With DFT-LDA, we obtain for tetragonal ZnCo6GeC2 in P4/mmm ((001)-plane biaxial strain: +0.8%) a strain component in the direction normal to (001) of -0.521 %.
With DFT (PBE), we obtain for tetragonal Ni3Pt3FeMn in P-4m2 ((001)-plane biaxial strain: -1.5%) a strain component in the direction normal to (001) of 1.644 %.
Calculations on CuAu-ordered InGaP2 in P-4m2 (+1.5% biaxial strain in the (001) plane) with DFT (PBE) yield a strain component in the direction normal to (001) of -1.406 %.
Calculations on triclinic SnAl2O5 in P-1 ((001)-plane biaxial strain: -1.6%) with DFT (PBE) yield a strain component in the direction normal to (001) of 1.365 %.